r2SCAN run on RhPtBi2 (P-3m1) finished: nearest neighbours (Rh–Bi) = 2.80 Å, nearest neighbours (Rh–Pt) = 2.81 Å
r2SCAN run on Ni₄La₂As₃P (#115) finished: nearest neighbours (Ni–As) = 2.34 Å, nearest neighbours (Ni–P) = 2.34 Å, nearest neighbours (La–As) = 3.14 Å
r2SCAN run on Nb₂Zr₄C₃Sb₃ (#15) finished: nearest neighbours (Nb–C) = 2.24 Å, nearest neighbours (Zr–C) = 2.33 Å, nearest neighbours (Zr–Sb) = 2.96 Å
r2SCAN+U run on Pu₂CeRb₃O₉ (#8) finished: nearest neighbours (Pu–O) = 1.93 Å, nearest neighbours (Ce–O) = 2.11 Å, nearest neighbours (Rb–O) = 3.00 Å
r2SCAN+rVV10 run on PaTl₂I₂Br₄ (#12) finished: nearest neighbours (Pa–Br) = 2.79 Å, nearest neighbours (Pa–I) = 3.04 Å, nearest neighbours (Tl–Br) = 3.39 Å
r2SCAN run on Al₂Eu₂SrGe₄ (#12) finished: nearest neighbours (Al–Ge) = 2.52 Å, nearest neighbours (Ge–Ge) = 2.60 Å, nearest neighbours (Eu–Ge) = 3.04 Å, nearest neighbours (Sr–Ge) = 3.22 Å
r2SCAN run on InMg₂La₂ (#12) finished: nearest neighbours (Mg–In) = 2.88 Å, nearest neighbours (La–La) = 3.19 Å
r2SCAN+rVV10 run on In₅CaS₈ (#216) finished: nearest neighbours (In–S) = 2.58 Å, nearest neighbours (Ca–S) = 2.64 Å
r2SCAN run on Sr7Os4O19 (C2/m) finished: nearest neighbours (Os–O) = 1.81 Å, nearest neighbours (Sr–O) = 2.50 Å
r2SCAN run on SnTi₃H₂ (#40) finished: nearest neighbours (Ti–H) = 1.89 Å, nearest neighbours (Sn–H) = 2.94 Å
r2SCAN run on GaIn₃Sr₄ (#25) finished: nearest neighbours (In–Ga) = 2.98 Å, nearest neighbours (In–In) = 3.03 Å, nearest neighbours (Sr–Ga) = 3.42 Å, nearest neighbours (Sr–In) = 3.43 Å
r2SCAN run on Y4Ag2AuAl (R-3m) finished: nearest neighbours (Y–Ag) = 3.04 Å, nearest neighbours (Y–Au) = 3.06 Å, nearest neighbours (Y–Al) = 3.16 Å
r2SCAN run on Pu2C2Br (C2/c) finished: nearest neighbours (C–C) = 1.37 Å, nearest neighbours (Pu–C) = 2.29 Å, nearest neighbours (Pu–Br) = 3.16 Å
r2SCAN run on Cu₃Ni₃Ti₂ (#155) finished: nearest neighbours (Ni–Cu) = 2.34 Å, nearest neighbours (Ti–Ni) = 2.52 Å
r2SCAN run on AuIr₂Mg₃La₃ (#189) finished: nearest neighbours (Mg–Au) = 2.78 Å, nearest neighbours (Mg–Ir) = 2.95 Å, nearest neighbours (La–Ir) = 3.08 Å
r2SCAN run on Al₅Ru (#140) finished: nearest neighbours (Ru–Al) = 2.42 Å
r2SCAN run on Pa₂EuO₆ (#164) finished: nearest neighbours (Pa–O) = 2.07 Å, nearest neighbours (Eu–O) = 2.47 Å
r2SCAN+rVV10 run on MoH₅C₉O₃F₃ (#1) finished: nearest neighbours (H–C) = 1.08 Å, nearest neighbours (C–O) = 1.15 Å, nearest neighbours (C–F) = 1.36 Å, nearest neighbours (Mo–C) = 1.98 Å
r2SCAN run on ScTiCo2 (Fm-3m) finished: nearest neighbours (Sc–Co) = 2.65 Å, nearest neighbours (Ti–Co) = 2.65 Å
r2SCAN run on Pd₅Ba₁₂O₂ (#12) finished: nearest neighbours (Ba–O) = 2.76 Å, nearest neighbours (Ba–Pd) = 3.10 Å
r2SCAN+rVV10 run on Os₂TlCsO₈ (#2) finished: nearest neighbours (Os–O) = 1.74 Å, nearest neighbours (Tl–O) = 2.68 Å, nearest neighbours (Cs–O) = 3.02 Å
r2SCAN run on Ir₉Zr₂Mg (#123) finished: nearest neighbours (Ir–Ir) = 2.73 Å, nearest neighbours (Mg–Ir) = 2.73 Å, nearest neighbours (Zr–Ir) = 2.78 Å
r2SCAN run on In₂ZnAu₇Sb₂ (#139) finished: nearest neighbours (Au–In) = 2.67 Å, nearest neighbours (Au–Sb) = 2.75 Å, nearest neighbours (Au–Zn) = 2.82 Å
r2SCAN run on PbFr₂F₈ (#12) finished: nearest neighbours (F–F) = 1.40 Å, nearest neighbours (Pb–F) = 2.08 Å, nearest neighbours (Fr–F) = 2.97 Å